First-principles data

1. orthorhombic Ir2NiCuAl6 (Amm2): PET-OMat-S (machine-learned potential) lowest Γ-point phonon frequency excluding acoustic modes (imaginary reported as negative) -68.91 cm-1
2. CsHN2MoO9 (P21/c): PBEsol lowest Γ-point phonon frequency excluding acoustic modes (imaginary reported as negative) 14.02 cm-1, ⟨ε_∞⟩ 2.441, direction-averaged n(0) 1.562
3. hexagonal NaBaAs (P-62m): SevenNet-0 (machine-learned potential) lowest Γ-point phonon frequency excluding acoustic modes (imaginary reported as negative) 53.96 cm-1
4. BaPbTi2O6 (Pmm2): PBEsol lowest Γ-point phonon frequency excluding acoustic modes (imaginary reported as negative) -39.94 cm-1